Simulation summary

Compound	Case	Theory	Remark	Result
amorphous In-Ga-Zn oxide (In:Ga:Zn = 3:2:1)	11 O atoms (those within 4 Å of the defect) at an O vacancy holding one H (charge +1; as H on metal; the missing O was bonded to 2 In and 1 Ga; nearest metals Ga at 1.8 Å, In at 2.2 Å, In at 2.3 Å, In at 3.6 Å and Ga at 3.7 Å)	r²SCAN	not checked against measurements; a learned potential made the glass; without the cell's charged background, about 0.2 eV higher per unit of positive charge	mean initial-state O 1s core-level shift (CLS) in binding energy vs. the same atoms without the defect 0.22 eV
amorphous In-Ga-Zn oxide (In:Ga:Zn = 1:4:1)	11 O atoms (those within 4 Å of the defect) at an O vacancy (charge +2; the missing O was bonded to 3 Ga; nearest metals Ga at 2.3 Å, Ga at 2.3 Å, Ga at 2.9 Å, Zn at 3.0 Å and Ga at 3.0 Å)	r²SCAN	not checked against measurements; a learned potential made the glass; includes a lasting rearrangement of the glass; without the cell's charged background, about 0.2 eV higher per unit of positive charge	mean initial-state O 1s core-level shift (CLS) in binding energy vs. the same atoms without the defect 0.11 eV
a-InGaO (In:Ga = 2:1)	15 O atoms (those within 4 Å of the defect) at an O vacancy holding one H (charge -1; as H on metal; the missing O was bonded to 4 In; nearest metals In at 2.1 Å, In at 2.2 Å, In at 2.3 Å, In at 2.4 Å and Ga at 2.7 Å)	r²SCAN	not checked against measurements; a learned potential made the glass; it may ionize in a larger cell; metals trap two of the electrons, and in HSE06 such forms are almost never as stable as charge +1; without the cell's charged background, about 0.2 eV higher per unit of positive charge	mean initial-state O 1s core-level shift (CLS) in binding energy vs. the same atoms without the defect 0.03 eV
amorphous In-Ga oxide (In:Ga = 1:1)	13 O atoms (those within 4 Å of the defect) at an O vacancy (charge +2; the missing O was bonded to 4 In; nearest metals In at 2.1 Å, In at 2.2 Å, In at 2.2 Å, In at 2.2 Å and Ga at 3.4 Å)	r²SCAN	not checked against measurements; a learned potential made the glass; without the cell's charged background, about 0.2 eV higher per unit of positive charge	mean initial-state O 1s core-level shift (CLS) in binding energy vs. the same atoms without the defect 0.22 eV
amorphous In-Zn oxide (In:Zn = 1:5)	12 non-hydroxyl O atoms (those within 4 Å of the defect) at interstitial H (charge +1; as a hydroxyl; nearest metals Zn at 2.3 Å, Zn at 2.4 Å, Zn at 2.5 Å, Zn at 2.6 Å and Zn at 3.1 Å)	r²SCAN	not checked against measurements; a learned potential made the glass; without the cell's charged background, about 0.2 eV higher per unit of positive charge	mean initial-state O 1s core-level shift (CLS) in binding energy vs. the same atoms without the defect 0.08 eV
a-GaZnO (Ga:Zn = 5:1)	13 O atoms (those within 4 Å of the defect) at an O vacancy holding one H (charge +1; as H on metal; the missing O was bonded to 3 Ga; nearest metals Ga at 1.6 Å, Ga at 1.9 Å, Ga at 3.0 Å, Ga at 3.2 Å and Ga at 3.6 Å)	r²SCAN	not checked against measurements; a learned potential made the glass; includes a lasting rearrangement of the glass; without the cell's charged background, about 0.2 eV higher per unit of positive charge	mean initial-state O 1s core-level shift (CLS) in binding energy vs. the same atoms without the defect 0.15 eV
amorphous In-Ga-Zn oxide (In:Ga:Zn = 5:1:3)	16 O atoms (those within 4 Å of the defect) at an O vacancy holding one H (charge -1; as H on metal; the missing O was bonded to 4 In; nearest metals In at 1.8 Å, In at 1.9 Å, In at 2.1 Å, In at 2.8 Å and Ga at 3.7 Å)	r²SCAN	not checked against measurements; a learned potential made the glass; it may ionize in a larger cell; metals trap two of the electrons, and in HSE06 such forms are almost never as stable as charge +1; without the cell's charged background, about 0.2 eV higher per unit of positive charge	mean initial-state O 1s core-level shift (CLS) in binding energy vs. the same atoms without the defect -0.05 eV
amorphous Ga-Zn oxide (Ga:Zn = 1:2)	10 O atoms (those within 4 Å of the defect) at an O vacancy (charge 0; the missing O was bonded to 1 Ga and 2 Zn; nearest metals Zn at 1.6 Å, Zn at 1.6 Å, Ga at 1.6 Å, Zn at 3.3 Å and Zn at 3.4 Å)	r²SCAN	not checked against measurements; a learned potential made the glass	mean initial-state O 1s core-level shift (CLS) in binding energy vs. the same atoms without the defect -0.06 eV
all-amorphous HfO2-on-InGaZn4O7 stack	model's 21 O atoms bonded to four Hf in the amorphous HfO2 in a stack	PBEsol on HSE06 geometries	atoms' shifts narrowly missed their lab check; one small model of the interface	average initial-state O 1s core-level shift relative to the mean binding energy inside the amorphous HfO2 0.14 eV; minimum initial-state O 1s core-level shift relative to the mean line inside the amorphous HfO2 -0.43 eV; highest initial-state O 1s CLS from the average line in the interior of the amorphous HfO2 0.51 eV
am-Ga2O3	12 O atoms (those within 4 Å of the defect) at an O vacancy (charge 0; the missing O was bonded to 3 Ga; nearest metals Ga at 1.5 Å, Ga at 1.6 Å, Ga at 2.1 Å, Ga at 3.2 Å and Ga at 3.4 Å)	r²SCAN	not checked against measurements; a learned potential made the glass	mean initial-state O 1s core-level shift (CLS) in binding energy vs. the same atoms without the defect 0.09 eV
a-In–Ga–Zn–O with cation ratio In:Ga:Zn = 5:1:6	11 O atoms (those within 4 Å of the defect) at interstitial H (charge -1; as H on metal; nearest metals In at 1.8 Å, Ga at 2.2 Å, Zn at 2.6 Å, Zn at 2.7 Å and Ga at 2.9 Å)	r²SCAN	not checked against measurements; a learned potential made the glass; usually not the lowest form at this charge; without the cell's charged background, about 0.2 eV higher per unit of positive charge	mean initial-state O 1s core-level shift (CLS) in binding energy vs. the same atoms without the defect -0.09 eV
amorphous Ga-Zn oxide (Ga:Zn = 1:1)	13 O atoms (those within 4 Å of the defect) at an O vacancy (charge +2; the missing O was bonded to 1 Ga and 3 Zn; nearest metals Ga at 2.2 Å, Zn at 2.7 Å, Zn at 2.8 Å, Zn at 2.8 Å and Zn at 3.1 Å)	r²SCAN	not checked against measurements; a learned potential made the glass; includes a lasting rearrangement of the glass; without the cell's charged background, about 0.2 eV higher per unit of positive charge	mean initial-state O 1s core-level shift (CLS) in binding energy vs. the same atoms without the defect 0.20 eV
a-InZnO (In:Zn = 1:2)	10 O atoms (those within 4 Å of the defect) at an O vacancy (charge 0; the missing O was bonded to 3 Zn; nearest metals Zn at 1.5 Å, Zn at 1.7 Å, Zn at 1.7 Å, Zn at 2.9 Å and Zn at 3.2 Å)	r²SCAN	not checked against measurements; a learned potential made the glass	mean initial-state O 1s core-level shift (CLS) in binding energy vs. the same atoms without the defect -0.01 eV
a-GaZnO (Ga:Zn = 1:5)	15 O atoms (those within 4 Å of the defect) at an O vacancy holding two H (charge 0; as two H on metals; the missing O was bonded to 4 Zn; nearest metals Zn at 2.0 Å, Zn at 2.1 Å, Zn at 2.4 Å, Zn at 2.8 Å and Zn at 2.9 Å)	r²SCAN	not checked against measurements; a learned potential made the glass; includes a lasting rearrangement of the glass	mean initial-state O 1s core-level shift (CLS) in binding energy vs. the same atoms without the defect -0.05 eV
a-InGaO (In:Ga = 1:2)	12 non-hydroxyl O atoms (those within 4 Å of the defect) at interstitial H (charge -1; as a hydroxyl; nearest metals Ga at 2.4 Å, In at 2.8 Å, Ga at 2.9 Å, Ga at 3.1 Å and Ga at 3.4 Å)	r²SCAN	not checked against measurements; a learned potential made the glass; metals trap two of the electrons, and in HSE06 such forms are almost never as stable as charge +1; without the cell's charged background, about 0.2 eV higher per unit of positive charge	mean initial-state O 1s core-level shift (CLS) in binding energy vs. the same atoms without the defect 0.04 eV
amorphous InGaZnO4	12 O atoms (those within 4 Å of the defect) at an O vacancy (charge +2; the missing O was bonded to 2 Ga and 1 Zn; nearest metals Zn at 2.1 Å, Ga at 2.4 Å, Zn at 2.9 Å, Ga at 2.9 Å and In at 3.1 Å)	r²SCAN	not checked against measurements; a learned potential made the glass; without the cell's charged background, about 0.2 eV higher per unit of positive charge	mean initial-state O 1s core-level shift (CLS) in binding energy vs. the same atoms without the defect 0.21 eV